compound, space group, system, method, result
AgCu2Al, F-43m, -, PBE, formation energy -0.1 eV per atom
TiZnTe4, P2/m, -, rVV10, volume 29 Å³ per atom
monoclinic SnHfS2Se2, P2/m, -, PBE+D3(BJ), lowest optical phonon at the zone centre (negative if imaginary) 40.46 cm⁻¹
HfTiS4, -, "free-standing 2D crystal, biaxial strain ε∥ = +2%", HSE06, computed smallest direct gap 1.457 eV
rhombohedral NbSe2 (niobium(IV) selenide), R-3m, -, LDA, density of states within about 0.2 eV of the Fermi level 0.594 states/eV per atom; mean Fermi velocity 4.741 10⁵ m/s
monoclinic HfNb3O8, C2/m, at the lattice parameters of HfV3O8, PBE, density of states within about 0.4 eV of the Fermi level 0.523 states/eV per atom
trigonal ScAlN2, P3m1, -, r²SCAN, volume 12 Å³ per atom
rhombohedral Co3GeSnS2, R-3m, ferromagnetically ordered, HSE06, largest spin moment on one atom 0.528 μB
tetragonal HfZr3O8, P-42m, -, GW (G0W0@PBE), computed band gap 5.7 eV
cubic ScIn3N4, Pm-3m, -3% isotropic strain within the (001) plane, PBE+D2, computed band gap 0.3 eV
tetragonal ZrRuSi2, P4/mmm, -, PBE, density of states within about 0.2 eV of the Fermi level 0.544 states/eV per atom; mean Fermi velocity 5.021 10⁵ m/s
YCI, -, "free-standing 2D crystal, uniaxial ε = +2.25% along the shortest lattice translation", PET-OMat-S (machine-learned potential), "energy relative to the unstrained cell 3.331 meV/atom; uniaxial stress, positive in tension 1.972 N/m"